Computed values

According to TM, a neutral Nb vacancy (next to 4 Cr and 4 Nb) in Nb3Cr (Fm-3m) (32-atom cell) has a density of states within about 0.4 eV of the Fermi level of 1.175 states/eV per atom.